First-principles data

r²SCAN gives an O atom (bonded to 2 In and 2 Zn at 2.01 to 2.57 Å) in a-InGaZnO4 (low density, 4.75 g/cc) (non-defective cell, melt-quench realization 7) (remark: such values missed their lab check; a learned potential made the glass) a ¹⁷O NMR quadrupolar coupling parameter C_Q of -3.08 MHz and an electric-field-gradient (EFG) asymmetry η of 0.76.